DFT results

PBEsol on HSE06 geometries run on 4H-SiC, As on the Si site complexed with Sc on the Si site (As_Si–Sc_Si), 4H polytype, charge +1, spin 1/2, on the hexagonal site of Si and the quasi-cubic site of Si, about Cs symmetry, nucleus: Si with 4 C at 1.86 to 1.90 Å, 1.88 Å from the atom with the most spin (remark: the isotropic part lacks core polarization) finished: isotropic hyperfine interaction with the ²⁹Si nucleus = 14.9 MHz, A_dip(²⁹Si) (A∥ = A_iso + 2A_dip) = 0.10 MHz
HSE06 run on diamond cubic Si (space group Fd-3m), Sb on Si's site next to Te on Si's site, charge 0, spin 1/2, about C3v symmetry, nucleus: Si with 4 Si at 2.34 to 2.36 Å, 5.75 Å from the atom with the most spin, mean of 3 alike (remark: the cell is far too small for this state; the isotropic part lacks core polarization) finished: isotropic hyperfine interaction with the ²⁹Si nucleus = -21.7 MHz, A_dip(²⁹Si) (A∥ = A_iso + 2A_dip) = -0.33 MHz